An In-on-Ge substitution in GeSi7 [P-43m] was studied in HSE, where its transition level above valence band (0/-1) equals 0.05 eV and its transition level below conduction band (0/-1) equals 0.92 eV.
A neutral missing La atom in intermetallic La3MgBi5 [P63/mcm] (La-rich regime) was studied in r2SCAN+rVV10, where its unrelaxed formation energy equals 4.33 eV.
Within HSE, the complex formed by a missing F atom and H at an interstitial site in α-calcium fluoride (remark: the atom fills the vacancy) is found to have a binding energy (positive if they attract) (v_F(+1) + H_i(-1) → v_F–H_i(0)) of 2.30 eV.
A (011) slab of Ag2ZnSiO4 [Pc] (top layer a half-occupied layer of Ag, then Ag and O and, on the other side, top layer a half-occupied layer of Ag, then ZnO) was studied in r²SCAN, where its mean surface energy equals 0.68 J/m², its filled surface states above valence top equals 0.19 eV and its mean tensile surface stress averaged over directions equals -0.5 N/m.
A Si-on-Sb substitution in rosiaite-type calcium metaantimonate was studied in r2SCAN with HSE06 band edges (remark: further charges may be stable), where its zero phonon line (electron capture at charge 0) equals 2.73 eV, its relaxation energy (electron capture at charge 0) equals 1.32 eV, its mean phonon energy (electron capture at charge 0) equals 65 meV, its lower bound on the Huang Rhys factor (electron capture at charge 0) equals 20.3, its classical barrier to nonradiative capture (electron capture at charge 0) equals 0.38 eV and its emission peak if radiative (electron capture at charge 0) equals 1.41 eV.
Within DD-RSH-CAM, antisite Nd on the Li sublattice in LiTlNd2Mo4O16 [C2/c] (remark: further charges may be stable; 4f levels left out) is found to have a transition level above valence band (+2/+1) of 3.68 eV, a transition level below conduction band (+2/+1) of 1.07 eV, a transition level above valence band (+1/0) of 4.62 eV and a transition level below conduction band (+1/0) of 0.13 eV.
Within r2SCAN with HSE06 band edges, Y on Sb's site in double perovskite Ba2YSbO6 [Fm-3m] is found to have a zero phonon line (electron capture at charge -1) of 4.56 eV, a relaxation energy (electron capture at charge -1) of 1.18 eV, a mean phonon energy (electron capture at charge -1) of 47 meV, a lower bound on the Huang Rhys factor (electron capture at charge -1) of 24.8, a classical barrier to nonradiative capture (electron capture at charge -1) of 2.42 eV and an emission peak if radiative (electron capture at charge -1) of 3.38 eV.
Within r2SCAN with HSE06 band edges, Li on Hg's site in HgCd2O3 [R-3m] (in equilibrium with the phases into which the crystal would decompose) (remark: further charges may be stable) is found to have a formation energy with Fermi level at valence band top (charge +1) of 2.40 eV, a formation energy with Fermi level at valence band top (charge 0) of 2.37 eV and a formation energy with Fermi level at valence band top (charge -1) of 2.77 eV.
A neutral missing Ga atom in Ag2GaAlO4 (silver gallium aluminum oxide) [P-3m1] (Ga-rich regime) was studied in r²SCAN, where its unrelaxed formation energy equals 9.72 eV and its change of net moment equals 3 μB.
Within r²SCAN, a dilute Zr impurity in L12 FeNi3 (remark: it replaces Fe; with a chemical potential of -0.51 eV for the replaced atom) is found to have a heat of solution from its element of -0.77 eV.
Within r2SCAN+rVV10, a disordered solid solution of SnxMo1−xS2 (x = 0.952) [P-3m1] is found to have a mean sizes of spin moments in atomic spheres (Mo) of 1.21 μB.
A S-on-P substitution in marcasite-type iron diphosphide [Pnnm] (under the most favorable growth conditions for the defect) was studied in r2SCAN with HSE06 band edges (remark: further charges may be stable), where its formation energy with Fermi level in mid gap equals 0.08 eV.
Within r²SCAN, the As_Mg + Mg_As antisite pair in MgAs2 (magnesium arsenide) [I4122] (charge: 0) is found to have an energy to exchange two nearby atoms of 2.66 eV.
A missing B atom in Sr6YAl(BO3)6 [R-3] was studied in r2SCAN with HSE06 band edges, where its unpaired electrons (charge +2) equals 1, its unpaired electrons (charge +1) equals 0.00, its unpaired electrons (charge 0) equals 1, its unpaired electrons (charge -1) equals 0.00, its unpaired electrons (charge -2) equals 1 and its unpaired electrons (charge -3) equals 0.00.
The (10-10) surface of Y2Ni12As7 [P-6] (ending in NiAs over Ni and, on the other side, ending in Ni over As) was studied in r²SCAN, where its mean surface energy equals 1.06 J/m² and its mean tensile surface stress averaged over directions equals 0.6 N/m.
Cu at an interstitial site in cotunnite-type calcium hydride [Pnma] (under the most favorable growth conditions for the defect) was studied in r2SCAN with HSE06 band edges, where its formation energy with Fermi level at valence band top (charge +3) equals -1.91 eV, its formation energy with Fermi level at valence band top (charge +2) equals -1.60 eV, its formation energy with Fermi level at valence band top (charge +1) equals -0.77 eV, its formation energy with Fermi level at valence band top (charge 0) equals 3.05 eV and its formation energy with Fermi level at valence band top (charge -1) equals 6.27 eV.
A self-trapped electron in KGaH4 [Pnma] was studied in r²SCAN, where its trapping energy equals 0.67 eV, its level below conduction band equals 2.83 eV and its distortion energy equals 2.16 eV.
Within HSE, an Al-on-Zn substitution in defect chalcopyrite zinc gallium selenide is found to have a transition level above valence band (+1/0) of 2.49 eV and a transition level below conduction band (+1/0) of 0.03 eV.
Within r2SCAN+rVV10, the (100) surface of Sr3Pd2Sb4 [C2/m] (ending in half a plane of Sr over Sb) is found to have an outer atoms move out from slab middle (Sr) of -0.15 Å.
Within r2SCAN with HSE06 band edges, a Zr-on-Y substitution in orthorhombic yttrium tungstate is found to have a zero phonon line (hole capture at charge 0) of 5.08 eV, a relaxation energy (hole capture at charge 0) of 0.44 eV, a mean phonon energy (hole capture at charge 0) of 98 meV, a lower bound on the Huang Rhys factor (hole capture at charge 0) of 4.5, a classical barrier to nonradiative capture (hole capture at charge 0) of 12.25 eV and an emission peak if radiative (hole capture at charge 0) of 4.64 eV.
A (010) slab of intermetallic FeAl2 [Fddd] (top layer Al, then Fe, from the bulk band edges) was studied in HSE, where its ionization energy equals 4.86 eV.
Within HSE, interstitial H in hexagonal Li2O2 [P63/mmc] is found to have a transition level above valence band (+1/0) of 0.50 eV, a transition level below conduction band (+1/0) of 3.94 eV, a transition level above valence band (0/-1) of 1.18 eV and a transition level below conduction band (0/-1) of 3.25 eV.
Within r²SCAN, the complex formed by a B-on-Si substitution and a Ge-on-Si substitution in beta-silicon nitride is found to have a lowest energy found relative to the nearest pair (charge -1, 3.89 Å apart) of 0.11 eV.
intermetallic Ir2Al9 [P21/c] was studied in r²SCAN, where its formation energy equals -0.55 eV per atom.
Within HSE, a missing H atom in C8H7KO2S [P21/c] (on the 4e position, fractional coordinates 0.34, 0.21, 0.29) is found to have a transition level above valence band (+1/0) of 2.24 eV, a transition level below conduction band (+1/0) of 2.07 eV, a transition level above valence band (0/-1) of 3.87 eV and a transition level below conduction band (0/-1) of 0.44 eV.
Within r²SCAN, a disordered solid solution of MnAl1−xGax (x = 0.5) [P4/mmm] is found to have a mean nearest neighbour distances (Mn–Al) of 2.68 Å, a mean nearest neighbour distances (Mn–Ga) of 2.67 Å, a mean nearest neighbour distances (Al–Al) of 2.77 Å, a mean nearest neighbour distances (Al–Ga) of 2.77 Å and a mean nearest neighbour distances (Ga–Ga) of 2.80 Å.
The (10-10) surface of Ca5Ni15B4 [P63/mmc] (ending in Ca5Ni5B2 over 8 Ni) was studied in r²SCAN, where its outer atoms move out from slab middle (B) equals -0.31 Å.
Within r2SCAN+rVV10, C6H8AgBrN2 [P21/c] is found to have an exfoliation energy of 19.3 meV/Å², an exfoliation energy of 33 meV/atom, an exfoliation energy without relaxing the layer of 24.0 meV/Å², a layer ionisation energy of 5.08 eV and a layer electron affinity of 1.99 eV.
Within r²SCAN, a (101) slab of intermetallic Tb2FeGa8 [P4/mmm] (top layer a half-occupied layer of Ga, then Ga and Tb) is found to have a tensile surface stress averaged over directions of 1.3 N/m.
Within HSE, a N interstitial in hexagonal antiperovskite Ba3SbN is found to have a transition level above valence band (+2/+1) of 0.17 eV, a transition level below conduction band (+2/+1) of 1.26 eV, a transition level above valence band (+1/0) of 0.60 eV, a transition level below conduction band (+1/0) of 0.84 eV, a transition level above valence band (0/-1) of 0.92 eV and a transition level below conduction band (0/-1) of 0.51 eV.
Interstitial H in cubic Sc2O3 [Ia-3] was studied in HSE (remark: shallow levels aren't counted), where its highest stable charge equals 1 e and its lowest stable charge equals -1 e.
A (010) slab of Mg4Te3S [Pmn21] (top layer Mg2Te2, then MgS) was studied in r2SCAN+rVV10, where its filled surface states above valence top equals 0.43 eV and its tensile surface stress averaged over directions equals 0.3 N/m.